AlLaS$_3$ (P2$_1$/c) was studied in r²SCAN + SOC, where its VB spin splitting equals 0.00 meV, its VB spin-splitting coefficient α equals 0.00 eV Å, its CB spin splitting equals 0.00 meV and its linear spin-splitting coefficient of the conduction band equals 0.00 eV Å.

SbAsP$_2$ (Cm) was studied in r²SCAN + SOC, where its VB spin splitting equals 3 meV and its CB spin splitting equals 14 meV.

Within r²SCAN + SOC, RhI3 (C2/m) is found to have a VB spin splitting of 0.00 meV, a VB spin-splitting coefficient α of 0.00 eV Å, a CB spin splitting of 0.00 meV and a linear spin-splitting coefficient of the conduction band of 0.00 eV Å.

RbBaNbSe4 (P21/m) was studied in r²SCAN + SOC, where its VB spin splitting equals 0.00 meV, its VB spin-splitting coefficient α equals 0.00 eV Å, its CB spin splitting equals 0.00 meV and its linear spin-splitting coefficient of the conduction band equals 0.00 eV Å.

Within r²SCAN + SOC, pekovite (SrSi$_2$B$_2$O$_8$) is found to have a VB spin splitting of 0.00 meV, a VB spin-splitting coefficient α of 0.00 eV Å, a CB spin splitting of 0.00 meV and a linear spin-splitting coefficient of the conduction band of 0.00 eV Å.

TaInPb$_2$O$_6$ (C2/m) was studied in r²SCAN + SOC, where its VB spin splitting equals 0.00 meV, its VB spin-splitting coefficient α equals 0.00 eV Å, its CB spin splitting equals 0.00 meV and its linear spin-splitting coefficient of the conduction band equals 0.00 eV Å.

Within r²SCAN + SOC, LaBr$_3$ (Cmcm) is found to have a VB spin splitting of 0.00 meV, a VB spin-splitting coefficient α of 0.00 eV Å, a CB spin splitting of 0.00 meV and a linear spin-splitting coefficient of the conduction band of 0.00 eV Å.

Rb2BaOsO6 (R-3) was studied in r²SCAN + SOC, where its VB spin splitting equals 0.00 meV, its VB spin-splitting coefficient α equals 0.00 eV Å, its CB spin splitting equals 0.00 meV and its linear spin-splitting coefficient of the conduction band equals 0.00 eV Å.

Within r²SCAN + SOC, Ag1 Ge2 La1 S6 (C2/c, no. 15) is found to have a VB spin splitting of 0.00 meV, a VB spin-splitting coefficient α of 0.00 eV Å, a CB spin splitting of 0.00 meV and a linear spin-splitting coefficient of the conduction band of 0.00 eV Å.

Within r²SCAN + SOC, C$_{10}$H$_{14}$CdN$_8$O$_2$ (P$\bar{1}$) is found to have a VB spin splitting of 0.00 meV, a VB spin-splitting coefficient α of 0.00 eV Å, a CB spin splitting of 0.00 meV and a linear spin-splitting coefficient of the conduction band of 0.00 eV Å.

Within r²SCAN + SOC, ZrBa$_3$S$_5$ (I4/mcm) is found to have a VB spin splitting of 0.00 meV, a VB spin-splitting coefficient α of 0.00 eV Å, a CB spin splitting of 0.00 meV and a linear spin-splitting coefficient of the conduction band of 0.00 eV Å.

Within r²SCAN + SOC, CeLi$_2$S$_3$ (C2/m) is found to have a VB spin splitting of 0.00 meV, a VB spin-splitting coefficient α of 0.00 eV Å, a CB spin splitting of 0.00 meV and a linear spin-splitting coefficient of the conduction band of 0.00 eV Å.

Ca2VO4Cl (Pbcm) was studied in r²SCAN + SOC, where its VB spin splitting equals 0.00 meV, its VB spin-splitting coefficient α equals 0.00 eV Å, its CB spin splitting equals 0.00 meV and its linear spin-splitting coefficient of the conduction band equals 0.00 eV Å.

Within r²SCAN + SOC, TlSeS (C2) is found to have a VB spin splitting of 0.00 meV, a VB spin-splitting coefficient α of 0.12 eV Å and a CB spin splitting of 110 meV.

NaTl2In3Br6 (C2/m) was studied in r²SCAN + SOC, where its VB spin splitting equals 0.00 meV, its VB spin-splitting coefficient α equals 0.00 eV Å, its CB spin splitting equals 0.00 meV and its linear spin-splitting coefficient of the conduction band equals 0.00 eV Å.

CsK3Cu2P2 (Pm) was studied in r²SCAN + SOC, where its VB spin splitting equals 0.00 meV, its CB spin splitting equals 0.00 meV and its linear spin-splitting coefficient of the conduction band equals 0.08 eV Å.

Zr2Te4O11Cl2 (P-1) was studied in r²SCAN + SOC, where its VB spin splitting equals 0.00 meV, its VB spin-splitting coefficient α equals 0.00 eV Å, its CB spin splitting equals 0.00 meV and its linear spin-splitting coefficient of the conduction band equals 0.00 eV Å.

Tl2Ti2O5 (C2/m) was studied in r²SCAN + SOC, where its VB spin splitting equals 0.00 meV, its VB spin-splitting coefficient α equals 0.00 eV Å, its CB spin splitting equals 0.00 meV and its linear spin-splitting coefficient of the conduction band equals 0.00 eV Å.

GaAgP$_2$S$_6$ (C2) was studied in r²SCAN + SOC, where its VB spin splitting equals 0.00 meV and its CB spin splitting equals 0.00 meV.

Tl$_6$Cs$_{11}$Cl$_{29}$ (C2/m) was studied in r²SCAN + SOC, where its VB spin splitting equals 0.00 meV, its VB spin-splitting coefficient α equals 0.00 eV Å, its CB spin splitting equals 0.00 meV and its linear spin-splitting coefficient of the conduction band equals 0.00 eV Å.

Ba2GeSe4 (Ama2) was studied in r²SCAN + SOC, where its VB spin splitting equals 0.00 meV, its VB spin-splitting coefficient α equals 0.12 eV Å and its CB spin splitting equals 0.00 meV.

Within r²SCAN + SOC, SrBa$_4$H$_{10}$ (R$\bar{3}$m) is found to have a VB spin splitting of 0.00 meV, a VB spin-splitting coefficient α of 0.00 eV Å, a CB spin splitting of 0.00 meV and a linear spin-splitting coefficient of the conduction band of 0.00 eV Å.

PaCa$_2$Cs$_3$Te$_6$ (C2/m) was studied in r²SCAN + SOC, where its VB spin splitting equals 0.00 meV, its VB spin-splitting coefficient α equals 0.00 eV Å, its CB spin splitting equals 0.00 meV and its linear spin-splitting coefficient of the conduction band equals 0.00 eV Å.

Al$_2$Cs$_3$As$_3$ (P2$_1$/m) was studied in r²SCAN + SOC, where its VB spin splitting equals 0.00 meV, its VB spin-splitting coefficient α equals 0.00 eV Å, its CB spin splitting equals 0.00 meV and its linear spin-splitting coefficient of the conduction band equals 0.00 eV Å.